Computed values

According to r2SCAN+rVV10, MoO2Cl2 adsorbed on InP(100)-(2×2), ending in P dimers with one H each (coverage 0.72 per nm², intact) has a deformation energy of the substrate of 0.23 eV, a deformation energy of the adsorbate of 1.00 eV, an interaction energy of the deformed adsorbate and surface of -2.35 eV, an adsorption energy contribution from nonlocal vdW correlation of -0.35 eV, a ΔE_ZPE on adsorption of 0.00 eV and a highest harmonic wavenumber of the adsorbate of 1000 cm-1.
At the r2SCAN+rVV10 level, ZrCl4 on NH2/H-terminated GaN(10-10), one NH2 per top Ga and one H per top N (coverage 1.01 per nm², intact) shows a deformation energy of the substrate of 1.10 eV, a deformation energy of the adsorbate of 0.96 eV, an interaction energy of the deformed adsorbate and surface of -4.45 eV, an adsorption energy contribution from nonlocal vdW correlation of -0.51 eV, a ΔE_ZPE on adsorption of 0.02 eV and a highest harmonic wavenumber of the adsorbate of 367 cm-1.
At the r2SCAN+rVV10 level, Si2H6 on the clean wurtzite ZnO(10-10) surface (coverage 0.75 per nm², intact) (remark: at best metastable, as a reacted form is lower in r2SCAN+rVV10) shows a deformation energy of the substrate of 0.11 eV, a deformation energy of the adsorbate of 0.09 eV, an interaction energy of the deformed adsorbate and surface of -1.04 eV and an adsorption energy contribution from nonlocal vdW correlation of -0.31 eV.
At the r2SCAN+rVV10 level, SiMe3(NMe2) adsorbed on Ge(110), with one H on each top Ge atom (coverage 0.74 per nm², intact) shows a deformation energy of the substrate of 0.00 eV, a deformation energy of the adsorbate of 0.00 eV, an interaction energy of the deformed adsorbate and surface of -0.43 eV and an adsorption energy contribution from nonlocal vdW correlation of -0.32 eV.
At the r2SCAN+rVV10 level, MoO2Cl2 adsorbate on the clean (111) surface of gold (coverage 0.86 per nm², intact) (remark: the real surface's reconstruction is left out) shows a deformation energy of the substrate of 0.00 eV, a deformation energy of the adsorbate of 0.01 eV, an interaction energy of the deformed adsorbate and surface of -0.67 eV, an adsorption energy contribution from nonlocal vdW correlation of -0.43 eV, a ΔE_ZPE on adsorption of 0.00 eV and a highest harmonic wavenumber of the adsorbate of 1025 cm-1.
According to r2SCAN+rVV10, Si(OEt)4 adsorbed on bare In0.5Ga0.5As(110) (coverage 0.51 per nm², intact) (remark: the alloy is an ordered stand-in) has a deformation energy of the substrate of 0.22 eV, a deformation energy of the adsorbate of 0.35 eV, an interaction energy of the deformed adsorbate and surface of -2.02 eV and an adsorption energy contribution from nonlocal vdW correlation of -0.68 eV.
At the r2SCAN+rVV10 level, In(CH3)3* on clean TaC(100) (coverage 0.78 per nm², intact) shows a deformation energy of the substrate of 0.19 eV, a deformation energy of the adsorbate of 0.61 eV, an interaction energy of the deformed adsorbate and surface of -2.40 eV and an adsorption energy contribution from nonlocal vdW correlation of -0.59 eV.
At the r2SCAN+rVV10 level, WF6 adsorbed on fluorinated monoclinic ZrO2(001), with 7.5 bridging F per nm² (coverage 0.93 per nm², intact) shows a deformation energy of the substrate of 1.59 eV, a deformation energy of the adsorbate of 3.12 eV, an interaction energy of the deformed adsorbate and surface of -6.14 eV and an adsorption energy contribution from nonlocal vdW correlation of -0.51 eV.
At the r2SCAN+rVV10 level, SiH3(NiPr2) adsorbate on the clean (0001) surface of titanium (coverage 0.84 per nm², intact) (remark: the slab's magnetism is unchecked; the slab's magnetism is probably much exaggerated; at best metastable, as a reacted form is lower in r2SCAN+rVV10) shows a deformation energy of the substrate of 0.01 eV, a deformation energy of the adsorbate of 0.01 eV, an interaction energy of the deformed adsorbate and surface of -0.62 eV and an adsorption energy contribution from nonlocal vdW correlation of -0.44 eV.
At the r2SCAN+rVV10 level, hexafluoroacetylacetone (enol) adsorbed on hydroxylated monoclinic HfO2(001), with 7.6 bridging OH per nm² (coverage 0.95 per nm², intact) (remark: at best metastable, as a reacted form is lower in r2SCAN+rVV10) shows a deformation energy of the substrate of 1.85 eV, a deformation energy of the adsorbate of 3.05 eV, an interaction energy of the deformed adsorbate and surface of -6.09 eV and an adsorption energy contribution from nonlocal vdW correlation of -0.72 eV.
At the r2SCAN+rVV10 level, (CH3)3SiN(CH3)2 adsorbed on bare Cu(110) (coverage 0.93 per nm², intact) shows a deformation energy of the substrate of 0.09 eV, a deformation energy of the adsorbate of 0.19 eV, an interaction energy of the deformed adsorbate and surface of -1.57 eV and an adsorption energy contribution from nonlocal vdW correlation of -0.62 eV.
At the r2SCAN+rVV10 level, Zr(NEtMe)4 adsorbed on bare C54-TiSi2(001) (coverage 0.64 per nm², intact) (remark: the thin slab distorts; the surface is metastable, as it has a lower form) shows a deformation energy of the substrate of 0.67 eV and a deformation energy of the adsorbate of 3.30 eV.
According to r2SCAN+rVV10, MoCl5 adsorbate on the clean (111) surface of platinum (coverage 0.94 per nm², intact) has a deformation energy of the substrate of 0.32 eV, a deformation energy of the adsorbate of 2.20 eV, an interaction energy of the deformed adsorbate and surface of -5.79 eV, an adsorption energy contribution from nonlocal vdW correlation of -0.94 eV, a ΔE_ZPE on adsorption of 0.01 eV and a highest harmonic wavenumber of the adsorbate of 367 cm-1.
According to r2SCAN+rVV10, GeH4 adsorbed on 4H-SiC(0001), with one H on each top Si atom (coverage 1.02 per nm², intact) has a deformation energy of the substrate of 0.00 eV, a deformation energy of the adsorbate of 0.00 eV, an interaction energy of the deformed adsorbate and surface of -0.13 eV, an adsorption energy contribution from nonlocal vdW correlation of -0.11 eV, a ΔE_ZPE on adsorption of 0.02 eV and a highest harmonic wavenumber of the adsorbate of 2170 cm-1.
According to r2SCAN+rVV10, SF6 adsorbed on Si(111)-(1×1)-Cl with monolayer Cl termination of the top Si atoms (coverage 0.87 per nm², intact) has a deformation energy of the substrate of 0.00 eV, a deformation energy of the adsorbate of 0.00 eV, an interaction energy of the deformed adsorbate and surface of -0.19 eV and an adsorption energy contribution from nonlocal vdW correlation of -0.14 eV.
At the r2SCAN+rVV10 level, CoCp(CO)2 adsorbed on bare hexagonal La2O3(0001) (coverage 0.83 per nm², intact) shows a deformation energy of the substrate of 0.97 eV, a deformation energy of the adsorbate of 1.69 eV, an interaction energy of the deformed adsorbate and surface of -3.80 eV and an adsorption energy contribution from nonlocal vdW correlation of -0.53 eV.
At the r2SCAN+rVV10 level, SiHCl3 adsorbate on a clean MgO(100) substrate (coverage 0.71 per nm², intact) (remark: a bond of the surface opens) shows a deformation energy of the substrate of 1.53 eV, a deformation energy of the adsorbate of 3.53 eV, an interaction energy of the deformed adsorbate and surface of -6.55 eV, an adsorption energy contribution from nonlocal vdW correlation of -0.36 eV, a ΔE_ZPE on adsorption of 0.03 eV and a highest harmonic wavenumber of the adsorbate of 2239 cm-1.
At the r2SCAN+rVV10 level, adsorbed MoCl5 on hydroxylated bixbyite-type In2O3(111), 3.4 bridging OH/nm² (coverage 0.56 per nm², intact) (remark: partly dissociated, with a bond stretched by over 18%; at best metastable, as a reacted form is lower in r2SCAN+rVV10; a bond of the surface opens) shows a deformation energy of the substrate of 4.21 eV, a deformation energy of the adsorbate of 2.54 eV, an interaction energy of the deformed adsorbate and surface of -10.45 eV, an adsorption energy contribution from nonlocal vdW correlation of -0.52 eV, a ΔE_ZPE on adsorption of 0.02 eV and a highest harmonic wavenumber of the adsorbate of 895 cm-1.